First-principles data

When an O atom (bonded to 3 In and 1 Zn; 2.74 Å from the defect) at an O vacancy with one H 2.5 Å away (charge -1; as H on metal; the missing O was bonded to 3 In and 1 Zn; the metals nearest to the vacant site are In at 1.6 Å, In at 1.8 Å, Zn at 2.7 Å, In at 2.7 Å and In at 3.3 Å) in amorphous InGaZnO_x (In/Ga/Zn molar ratio 5/1/3) is calculated with r2SCAN (remark: not checked against measurements; a learned potential made the glass; metals trap two of the electrons, and in HSE06 such forms are almost never as stable as charge +1; without the cell's charged background, about 0.2 eV higher per unit of positive charge; with the core hole its sign may differ), the initial-state chemical shift of the O 1s binding energy from its mean in the defect-free film is -0.23 eV and the change in the atom's initial-state O 1s binding energy on introducing the defect is -0.31 eV.

We ran r2SCAN on a Zn atom (bonded to 4 O; 3.73 Å from the defect) at interstitial H (charge -1; as H on metal; nearest metals Zn at 1.7 Å, Ga at 1.7 Å, Ga at 2.8 Å, Ga at 3.0 Å and Ga at 3.4 Å) in gallium zinc oxide (amorphous, 2 Ga per 1 Zn) (remark: not checked against measurements; a learned potential made the glass; usually not the lowest form at this charge; without the cell's charged background, about 0.2 eV higher per unit of positive charge; with the core hole its sign may differ) and found that its initial-state chemical shift of the Zn 1s binding energy from its mean in the defect-free film is -0.68 eV and its change in the atom's initial-state Zn 1s binding energy on introducing the defect is -0.05 eV.

We ran LAK on r2SCAN geometries on an O atom (neighbours In at 2.16 Å (which has 6 O), In at 2.20 Å (4 O), In at 2.30 Å (6 O), In at 2.32 Å (6 O); 3.62 Å from the defect) at an O vacancy holding one H (charge 0; as H on metal; the missing O was bonded to 3 In and 1 Zn; nearest metals In at 2.0 Å, In at 2.1 Å, In at 2.4 Å, Zn at 2.5 Å and Zn at 3.5 Å) in amorphous InGaZnO_x (In/Ga/Zn molar ratio 2/1/1) (remark: a learned potential made the glass; it may ionize in a larger cell; this form is never the stable one in HSE06) and found that its s-like net spin within the atom's PAW radius is 0.008 electrons and its on-site p spin magnetisation within the PAW radius is 0.057 electrons.

When a Ga atom (bonded to 5 O; 3.88 Å from the defect) at an O vacancy (charge +2; the missing O was bonded to 3 Ga; nearest metals Ga at 1.8 Å, Ga at 2.1 Å, Ga at 2.4 Å, Ga at 2.8 Å and Ga at 3.3 Å) in amorphous Ga2O3 is calculated with LAK on r2SCAN geometries (remark: such values missed their lab check; a learned potential made the glass; the structure isn't a minimum in HSE06; includes a lasting rearrangement of the glass), the gallium-71 quadrupolar coupling C_Q is 13.9 MHz.